First-principles data

Formula	System	Functional	Remark	min. Al-Ru bond distance [Å]	Largest bonded Al–Ru distance [Å]	Minimum Al–Al bond length [Å]	d_max(Al–Al) [Å]	Distance from surface Al to the bonded Cl atom of the adsorbate [Å]	Distance from surface Al to the bonded W atom of the adsorbate [Å]
pristine RuAl (110) facet	surface Al atom (bonded to 6 Ru and 4 Al, and to Cl and W of the adsorbate; level with the adsorbate-free surface's top heavy atom) beside reacted WOCl4 (split into Cl3OW (on Al and Ru) and Cl (on Al and Ru)), coverage 1.00 per nm²	r²SCAN+rVV10	other products may be lower	2.52	2.63	2.92	3.00	2.46	3.20